{"formula": "amorphous In-Ga-O with In:Ga = 1:5", "case": "O atom (bonded to 1 In and 2 Ga; 3.43 Å from the defect) at interstitial H (charge -1; as a hydroxyl; nearest metals Ga at 2.4 Å, Ga at 2.4 Å, In at 2.5 Å, In at 2.6 Å and Ga at 3.0 Å)", "xc": "HSE06 on r2SCAN geometries", "remark": "such values missed their lab check; a learned potential made the glass; metals trap two of the electrons, and in HSE06 such forms are almost never as stable as charge +1", "quadrupole coupling C_Q of ¹⁷O [MHz]": 4.63}
{"formula": "SiMe2(NMe2)2 adsorbed on α-quartz SiO2(0001) with 9.7 geminal silanols per nm²", "case": "coverage 0.70 per nm², intact", "xc": "r2SCAN+rVV10", "shortest hydrogen bond (O-H···N, from the surface's H to the acceptor) [Å]": 1.44, "largest change in Si-N bond length on adsorption [Å]": 0.073, "largest change in C-N bond length on adsorption [Å]": 0.025, "largest change in Si-C bond length on adsorption [Å]": -0.017}